Simulation summary

Q: What does MACE-MPA-0 (machine-learned potential) give for the (001) facet of CuCo6 [C2/m, #12] (film thickness 22.0 Å)?
A: The surface energy σ is 2.67 J m-2.

Task: estimate the PET-OMat-S (machine-learned potential) result for the (111) facet of Sn2Cu [Fm-3m, #225] (film thickness 7.4 Å).
Answer: surface energy σ 0.44 J m-2

Task: estimate the HSE06 result for the (10-10) facet of CuMgP [P63mc, #186] (film thickness 10.2 Å) (remark: doubtful: it includes the strain energy of another functional's geometry).
Answer: surface energy σ 0.95 J m-2

Task: estimate the r²SCAN+SOC result for the (100) facet of InAu4Pd [C2/m, #12] (film thickness 13.0 Å) (remark: doubtful: it includes the strain energy of another functional's geometry).
Answer: surface energy σ 1.07 J m-2

Task: estimate the MACE-MPA-0 (machine-learned potential) result for the (010) facet of CaRbBrI2 [P21/m, #11] (film thickness 9.2 Å).
Answer: surface energy σ 0.16 J m-2

Task: estimate the PET-OMat-S (machine-learned potential) result for the (010) facet of BiAsS3 [Pnma, #62] (film thickness 3.8 Å).
Answer: surface energy σ 0.07 J m-2

Task: estimate the r2SCAN result for the (0001) facet of AgPt2Te3 [P-3m1, #164] (film thickness 5.2 Å).
Answer: surface energy σ 0.19 J m-2

Task: estimate the EAM (force field) result for the (10-10) facet of Al2Cu3Ti [P63/mmc, #194] (film thickness 10.6 Å).
Answer: surface energy σ 1.43 J m-2

Q: What does HSE06 give for the (0001) facet of Rh (rhodium metal) [R-3m, #166] (film thickness 6.5 Å) (remark: doubtful: it includes the strain energy of another functional's geometry)?
A: The surface energy σ is 1.94 J m-2.

Task: estimate the PBEsol result for the (001) facet of VTiSi4 [C2/m, #12] (film thickness 7.1 Å).
Answer: surface energy σ 1.57 J m-2

Task: estimate the HSE06 result for the (110) facet of SnCuRhMg [F-43m, #216] (film thickness 11.1 Å) (remark: doubtful: it includes the strain energy of another functional's geometry).
Answer: surface energy σ 1.01 J m-2

Task: estimate the HISS+SOC result for the (100) facet of LaSrSi4 [I-4m2, #119] (film thickness 8.7 Å) (remark: doubtful: it includes the strain energy of another functional's geometry).
Answer: surface energy σ 0.99 J m-2

Task: estimate the HSE12s result for the (100) facet of SnPdAu2 [I-4m2, #119] (film thickness 6.1 Å) (remark: doubtful: it includes the strain energy of another functional's geometry).
Answer: surface energy σ 0.91 J m-2

Task: estimate the PET-OMat-S (machine-learned potential) result for the (110) surface of Nb8In [I4/mmm] (20.8 Å film).
Answer: surface energy σ 2.24 J m-2

Task: estimate the MEAM (force field) result for the (10-11) facet of CuPt2 [R-3m, #166] (film thickness 11.6 Å).
Answer: surface energy σ 1.52 J m-2

Q: What does HSE06 give for the (001) facet of Mo2Ge3 [C2/m, #12] (film thickness 8.0 Å) (remark: doubtful: it includes the strain energy of another functional's geometry)?
A: The surface energy σ is 1.72 J m-2.

Q: What does r²SCAN+rVV10 give for the (100) facet of Sn3Pd2Mg8 [Cmmm, #65] (film thickness 8.7 Å) (remark: doubtful: it includes the strain energy of another functional's geometry)?
A: The surface energy σ is 0.66 J m-2.

Task: estimate the PBEsol result for the (100) facet of AlFeMn [P4/nmm, #129] (film thickness 7.0 Å).
Answer: surface energy σ 2.70 J m-2

Task: estimate the LDA result for the (010) facet of HgBa2PSb [P21/m, #11] (film thickness 11.7 Å) (remark: doubtful: it includes the strain energy of another functional's geometry).
Answer: surface energy σ 0.71 J m-2

Q: What does PBEsol give for the (010) facet of ZrY5Sb6 [C2/m, #12] (film thickness 12.8 Å)?
A: The surface energy σ is 1.15 J m-2.

Q: What does r2SCAN give for the (001) facet of RbSbO2 [C2/c, #15] (film thickness 9.3 Å)?
A: The surface energy σ is 0.31 J m-2.

Q: What does PBEsol give for the (11-20) facet of CoRh2Ru [R-3m, #166] (film thickness 4.0 Å)?
A: The surface energy σ is 2.86 J m-2.

Task: estimate the HISS result for the (001) surface of Co2SnGe [P21/c] (13.4 Å film) (remark: doubtful: it includes the strain energy of another functional's geometry).
Answer: surface energy σ 2.34 J m-2

Task: estimate the PBEsol result for the (10-10) facet of Co5Fe [P-3m1, #164] (film thickness 13.6 Å) (remark: doubtful: the cells may differ in a second way, such as a distortion that only some of them made, so their differences needn't come from the stated change).
Answer: surface energy σ 2.43 J m-2

Q: What does PBEsol+D3(BJ) give for the (10-11) surface of Ga2Al3 [R-3m] (10.0 Å film) (remark: doubtful: it includes the strain energy of another functional's geometry)?
A: The surface energy σ is 1.31 J m-2.

Q: What does r²SCAN+rVV10 give for the (010) facet of GaInB2As4 [P1, #1] (film thickness 5.5 Å) (remark: doubtful: it includes the strain energy of another functional's geometry)?
A: The surface energy σ is 0.84 J m-2.

Task: estimate the PBEsol result for the (010) surface of ScAgSnS3 [Cmcm] (6.8 Å film).
Answer: surface energy σ 0.21 J m-2

Task: estimate the HSE06 result for the (11-20) facet of Cu2ThP2 [P-3m1, #164] (film thickness 5.9 Å).
Answer: surface energy σ 1.18 J m-2

Q: What does PET-OMat-S (machine-learned potential) give for the (010) facet of AgH3NBr [P21/m, #11] (film thickness 8.9 Å)?
A: The surface energy σ is 0.07 J m-2.

Task: estimate the r2SCAN result for the (100) surface of LaIr2In2 [I4/mmm] (6.4 Å film).
Answer: surface energy σ 1.18 J m-2

Q: What does HISS give for the (110) surface of FeSi [Pm-3m] (9.7 Å film) (remark: doubtful: it includes the strain energy of another functional's geometry)?
A: The surface energy σ is 2.40 J m-2.

Task: estimate the HSE06 result for the (100) facet of AlGa2Mn3 [Cmmm, #65] (film thickness 7.6 Å) (remark: doubtful: it includes the strain energy of another functional's geometry).
Answer: surface energy σ 0.83 J m-2